First-principles data

compound & case & functional & remark & result \\
\hline
gaseous SeS2 & name: selenium disulfide & PBE0-D3(BJ)//ωB97X-D3(BJ) & this method's mean absolute error is over its lab check's limit & adiabatic EA 2.66 eV \\
gaseous AlMe2(iBu) & name: isobutyldimethylaluminium & ωB97M-V//ωB97X-D3(BJ) & not checked against measurements; the ion is at best metastable & adiabatic EA -0.14 eV; VDE (anion) 0.57 eV \\
gaseous SnMe2(OSiH3) & name: dimethyl(siloxo)tin & ωB97M-V//ωB97X-D3(BJ) & not checked against measurements & adiabatic EA 2.21 eV \\
gaseous Ta(NEtMe)2 & name: bis(ethylmethylamido)tantalum & B2GP-PLYP-D3(BJ)//ωB97X-D3(BJ) & not checked against measurements; a ground state's spin is unsure; spin-contaminated & adiabatic EA -0.11 eV; VDE (anion) 0.17 eV \\
gaseous dmp & name: 3-dimethylaminopropyl radical & PBE0-D3(BJ)//ωB97X-D3(BJ) & this method's mean absolute error is over its lab check's limit & adiabatic EA -0.12 eV \\
gaseous CHF2Br & name: bromodifluoromethane & CCSD(T)//ωB97X-D3(BJ) & not checked against measurements & adiabatic electron affinity (optimised anion fragmented but still loosely held together) 0.83 eV \\
gaseous SiH2FBr & name: bromofluorosilane & B2GP-PLYP-D3(BJ)//ωB97X-D3(BJ) & not checked against measurements & adiabatic EA 0.05 eV; VDE (anion) 2.35 eV \\
gaseous CuCp(thf) & name: (cyclopentadienyl)(tetrahydrofuran)copper & B2GP-PLYP-D3(BJ)//ωB97X-D3(BJ) & not checked against measurements; the ion is at best metastable; a dipole-bound anion wouldn't show in this basis & adiabatic electron affinity (optimised anion fragmented but still loosely held together) -0.12 eV \\
gaseous CFCl2 & name: dichlorofluoromethyl radical & r2SCAN-D4//ωB97X-D3(BJ) & this method's mean absolute error is over its lab check's limit & adiabatic EA 1.93 eV \\
gaseous Bi(vinyl)3 & name: trivinylbismuth & B2GP-PLYP-D3(BJ)//ωB97X-D3(BJ) & not checked against measurements; the ion is at best metastable & adiabatic EA -0.28 eV; VDE (anion) 0.53 eV \\
gaseous ZnEt(AsH3) & name: (arsine)(ethyl)zinc & ωB97M-V//ωB97X-D3(BJ) & not checked against measurements & adiabatic electron affinity (optimised anion fragmented but still loosely held together) 0.89 eV \\
gaseous PMe(SMe) & name: (methanethiolato)(methyl)phosphorus & ωB97M-V//ωB97X-D3(BJ) & not checked against measurements & adiabatic EA 1.09 eV \\
gaseous Ir(acac) & name: (acetylacetonato)iridium & B2GP-PLYP-D3(BJ)//ωB97X-D3(BJ) & not checked against measurements; a ground state's spin is unsure & adiabatic EA 0.63 eV \\
gaseous Ti(NMe2)(OH)2 & name: (dimethylamido)dihydroxotitanium & B2GP-PLYP-D3(BJ)//ωB97X-D3(BJ) & not checked against measurements; a ground state's spin is unsure & adiabatic EA 0.06 eV; VDE (anion) 0.61 eV \\
gaseous InMe3(thf) & name: trimethyl(tetrahydrofuran)indium & PBE0-D3(BJ)//ωB97X-D3(BJ) & not checked against measurements; the ion is at best metastable; a dipole-bound anion wouldn't show in this basis & adiabatic electron affinity (optimised anion fragmented but still loosely held together) -0.04 eV \\
gaseous Re(OH)4 & name: tetrahydroxorhenium & CCSD(T)//ωB97X-D3(BJ) & not checked against measurements; a ground state's spin is unsure & adiabatic EA 1.69 eV; VDE (anion) 2.09 eV \\
gaseous Rh(MeCp)2 & name: bis(methylcyclopentadienyl)rhodium & B2GP-PLYP-D3(BJ)//ωB97X-D3(BJ) & not checked against measurements; a ground state's spin is unsure & adiabatic EA -0.09 eV; VDE (anion) 0.72 eV \\
gaseous SeO3 & name: selenium trioxide & PBE0-D3(BJ)//ωB97X-D3(BJ) & this method's mean absolute error is over its lab check's limit & adiabatic EA 3.34 eV \\
gaseous NHSiMe3 & name: trimethylsilylaminyl radical & B2GP-PLYP-D3(BJ)//ωB97X-D3(BJ) & - & adiabatic EA 1.78 eV \\
gaseous HCOCl & name: formyl chloride & B2GP-PLYP-D3(BJ)//ωB97X-D3(BJ) & not checked against measurements & adiabatic electron affinity (optimised anion fragmented but still loosely held together) 0.68 eV; anion VDE (anion is a weakly bound complex of fragments) 3.51 eV \\
gaseous TaS & name: tantalum monosulfide & B2GP-PLYP-D3(BJ)//ωB97X-D3(BJ) & not checked against measurements; includes a large, rough spin-orbit shift; a ground state's spin is unsure & adiabatic EA 0.97 eV \\
gaseous Co(CO) & name: carbonylcobalt & ωB97M-V//ωB97X-D3(BJ) & not checked against measurements; unsure, as CCSD(T) disagrees; spin-contaminated & adiabatic EA 0.61 eV \\
gaseous Ir(CO)(SMe2) & name: carbonyl(dimethyl sulfide)iridium & ωB97M-V//ωB97X-D3(BJ) & not checked against measurements & adiabatic EA 0.43 eV \\
gaseous HfMe & name: methylhafnium & r2SCAN-D4//ωB97X-D3(BJ) & not checked against measurements; more diffuse functions might bind the anion more; the ion is at best metastable & adiabatic EA 0.29 eV; VDE (anion) 0.35 eV \\